First-principles data

1. Ag2MnO6Te (space group R-3): DFT-PBE E_form -0.71 eV atom⁻¹
2. CsRaBiThO6 (space group P4/nmm): DFT (r2SCAN) ρ_calc 8.59 g cm⁻³, cohesive energy 5.23 eV atom⁻¹